ordered Ga0.4Al0.6N (R3m) was studied in PET-OMat-S+D3(BJ) (machine-learned potential), where its B0 equals 190 GPa.
BiGaF6 (R-3) was studied in DFT (r2SCAN), where its CBM effective mass equals 0.75 mₑ.
Ga2SSe2 (Cm) was studied in PET-OMAD-S (machine-learned potential) (remark: without LO-TO splitting), where its ω_max(Γ) equals 320 cm⁻¹.
Within DFT (r2SCAN), BeCdSSe (Pmn2_1) (ε_biax = +0.8% in the (001) plane) is found to have a static dielectric constant ε0 of 9.0.